According to EAM (force field), tetragonal Ag7Pd2 (I4/mmm) has an elastic stiffness constant C44 of 49.70 GPa, a Poisson's ratio (Voigt–Reuss–Hill average) of 0.359, a longitudinal sound velocity vl (polycrystalline) of 3.799 km s⁻¹, a shear sound speed (polycrystalline) of 1.781 km s⁻¹ and a Debye temperature (elastic) of 234.5 K.
At the MACE-MPA-0 (machine-learned potential) level, tetragonal AsBiLa2 (P4/mmm) (same cell size and shape as Y2AsBi) shows an elastic stiffness constant C44 of 19.90 GPa, a Poisson's ratio (Voigt–Reuss–Hill average) of 0.310, a longitudinal sound velocity vl (polycrystalline) of 4.375 km s⁻¹, a shear sound speed (polycrystalline) of 2.296 km s⁻¹ and a Debye temperature (elastic) of 250.3 K.